Calculated properties

crystal; space group; system; expt.; functional; remark; calculated Eg [eV]
InAl2P3 (indium aluminum phosphide); Imm2; -; -; PBEsol; -; 1.4
ordered In0.5Ga0.5As; Pmn21; -; In0.5Ga0.5As (alloy, F-43m): band gap = 0.75 eV; PBE; doubtful: so small a gap may close between the k-points; 0.1
In2AlSb3 (indium aluminum antimonide); P3m1; -; -; PBEsol; doubtful: the gap is so narrow that the bands may be crossed or inverted; 0.1
LuCo4P2 (lutetium cobalt phosphide); P42/mnm; -; -; SCAN; -; 0.0
ZrMoP (zirconium molybdenum phosphide); P-62m; +1.6% biaxial (0001) strain at constant perpendicular cell length; -; PBEsol; -; 0.0
PtO; P42/mmc; -; PtO (phase not stated): band gap = 1.3 eV (anodic passive film on the metal); HSEsol; -; 0.9
AsNb2O10Ta; Pm; at 4 GPa; -; HSE06@PBE; -; 1.9
BrC2Sc3; P-3m1; in the Sc3C2Cl lattice; -; HSE06; -; 1.2
ordered Sn0.25Si0.75; P3m1; at 3 GPa; -; WC; -; 0.0
Zr2MoNb2N5 (zirconium molybdenum niobium nitride); R3m; -; -; r2SCAN+rVV10; -; 0.0
ZnSnCl6; R-3; -; -; HSE06@PBE; -; 2.8
CaZnF4 (calcium zinc fluoride); P4/mmm; -; -; GW (G₀W₀@PBE); -; 7.2